[r²SCAN] HfZr2N [C2], +1% strain along [100], no Poisson relaxation: density of states within about 0.2 eV of the Fermi level = 0.447 states/eV per atom, energy relative to the unstrained cell = 1.377 meV/atom, uniaxial stress, positive in tension = 2.387 GPa
[HSE06] Zr3O4 [I4/mmm]: density of states within about 0.2 eV of the Fermi level = 0.174 states/eV per atom